First-principles data

Calculations on the (100) surface of ScHf2Zn9 (C2/m) (12.5 Å film) with MS0 (remark: doubtful: it includes the strain energy of another functional's geometry) yield a surface energy per unit area of 1.6 J m-2.
With PBEsol, we obtain for a (100)-oriented surface of tetragonal Nb3Si2 (P4/mbm, no. 127) (16.8 Å film) a surface energy per unit area of 2.7 J m-2.
With PBEsol, we obtain for a (11-20)-oriented surface of trigonal Mo3MnAl2C2 (P3m1, no. 156) (5.9 Å film) a surface energy per unit area of 2.8 J m-2.
With r2SCAN, we obtain for a (101)-oriented surface of tetragonal BaZnSe2 (P42/m, no. 84) (8.5 Å film) a surface energy per unit area of 0.3 J m-2.
Calculations on the (11-20) surface of AuSn2Sb (R-3m) (8.4 Å film) with PBEsol yield a surface energy per unit area of 0.6 J m-2.
Calculations on a (100)-oriented surface of tetragonal Ta4Pt (I4/m, no. 87) (10.6 Å film) with TM (remark: doubtful: it includes the strain energy of another functional's geometry) yield a surface energy per unit area of 3.0 J m-2.
Calculations on a (111)-oriented surface of cubic VPd3 (Pm-3m, no. 221) (8.9 Å film) with MEAM (force field) yield a surface energy per unit area of 1.8 J m-2.
Calculations on a (001)-oriented surface of tetragonal La2AsSe (I41/amd, no. 141) (6.1 Å film) with rev-vdW-DF2 (remark: doubtful: it includes the strain energy of another functional's geometry) yield a surface energy per unit area of 0.7 J m-2.
Calculations on a (110)-oriented surface of tetragonal TiWCr2N2 (P4mm, no. 99) (8.3 Å film) with PET-OMat-S (machine-learned potential) yield a surface energy per unit area of 1.6 J m-2.
Calculations on a (100)-oriented surface of tetragonal BaAu2GaAl (I-4m2, no. 119) (4.5 Å film) with HSE06 (remark: doubtful: it includes the strain energy of another functional's geometry) yield a surface energy per unit area of 0.9 J m-2.
Calculations on a (100)-oriented surface of monoclinic Nb3WMo6 (P21/m, no. 11) (15.0 Å film) with HSE03 (remark: doubtful: it includes the strain energy of another functional's geometry) yield a surface energy per unit area of 3.3 J m-2.
Calculations on the (010) surface of In4AlP2Sb3 (Cm) (6.5 Å film) with r2SCAN yield a surface energy per unit area of 0.6 J m-2.
With HSE06, we obtain for a (11-20)-oriented surface of hexagonal RbY2TlS4 (P-6m2, no. 187) (8.0 Å film) a surface energy per unit area of 0.6 J m-2.
Calculations on a (110)-oriented surface of tetragonal Y5Sc4Rh4 (I4/m, no. 87) (8.3 Å film) with r2SCAN+rVV10+SOC (remark: doubtful: it includes the strain energy of another functional's geometry) yield a surface energy per unit area of 1.4 J m-2.
With TM, we obtain for a (100)-oriented surface of monoclinic Zr5Ru (C2/m, no. 12) (5.1 Å film) (remark: doubtful: it includes the strain energy of another functional's geometry) a surface energy per unit area of 1.8 J m-2.
With r2SCAN, we obtain for the (100) surface of YNbIr2Sb2 (Pmn21) (8.9 Å film) a surface energy per unit area of 1.6 J m-2.
With PET-OMAD-S (machine-learned potential), we obtain for a (001)-oriented surface of orthorhombic TlCdBr3 (Pnma, no. 62) (7.6 Å film) a surface energy per unit area of 0.1 J m-2.
Calculations on a (101)-oriented surface of tetragonal CaLaCo4As4 (P4/mmm, no. 123) (14.8 Å film) with r2SCAN (remark: doubtful) yield a surface energy per unit area of 1.1 J m-2.
Calculations on a (10-10)-oriented surface of hexagonal Sc3RhAl3Si2 (P-62m, no. 189) (17.1 Å film) with PBEsol yield a surface energy per unit area of 1.7 J m-2.
With optB86b-vdW, we obtain for a (100)-oriented surface of tetragonal CaHf2Ir2 (I4/mmm, no. 139) (8.8 Å film) (remark: doubtful: it includes the strain energy of another functional's geometry) a surface energy per unit area of 1.8 J m-2.
Calculations on a (10-10)-oriented surface of hexagonal CrPdP (P-62m, no. 189) (10.9 Å film) with SevenNet-0 (machine-learned potential) yield a surface energy per unit area of 0.9 J m-2.
With PET-OMAD-S (machine-learned potential), we obtain for a (100)-oriented surface of orthorhombic Al3BP3As (Pmm2, no. 25) (9.2 Å film) a surface energy per unit area of 0.9 J m-2.
With HSEsol, we obtain for the (100) surface of In4S3Se3 (C2) (19.6 Å film) (remark: doubtful: it includes the strain energy of another functional's geometry) a surface energy per unit area of 0.4 J m-2.
With BLYP, we obtain for a (010)-oriented surface of monoclinic Hf2NiGe2 (C2/m, no. 12) (5.9 Å film) (remark: doubtful: it includes the strain energy of another functional's geometry) a surface energy per unit area of 1.4 J m-2.